Computed values

interstitial hydrogen near the GeO2/Ge(001) heterointerface, 0.1 Å into the Ge from interface 2, bonded to 1 O at charge +1, bonded to 1 O at charge -1, Fermi level at the VBM of Ge, against H2 molecules
functional: r2SCAN
remark: one site in one model; not checked against measurements
E_form(q = +1): 0.17 eV

H interstitial near the interface of pseudomorphic In0.5Ga0.5As with InP(001), 3.4 Å into the InP from interface 1, bonded to 1 P at charge +1, bonded to 1 In at charge -1, Fermi level at the VBM of In0.5Ga0.5As, against H2 molecules
functional: HISS
remark: one site in one model; not checked against measurements
E_form(q = 0): 1.79 eV

adsorbed SiHCl2 on tetragonal WSi2(112) (Si termination, Si precoverage 14.5 nm⁻²), supercell area of 1.24 nm²
functional: r²SCAN+rVV10//rev-vdW-DF2
remark: the same calculation in rev-vdW-DF2 missed its lab check on clean surfaces; an adsorbed state may be short-lived; the search may have missed a lower arrangement of the layer
formation energy E_f with respect to gaseous HCl, SiH4 and H2: -2.82 eV
coverage-induced change in adsorption energy from the clean surface (positive if weaker): -0.03 eV

MoBr adsorbed on Br-precovered Mo(110) with 6.2 Br atoms per nm², supercell area of 1.12 nm²
functional: rev-vdW-DF2
remark: this method missed its lab check on clean surfaces; an adsorbed state may be short-lived
ΔEf (vs. Mo(s), HBr(g), H2(g)): -0.13 eV
coverage-induced change in adsorption energy from the clean surface (positive if weaker): 0.81 eV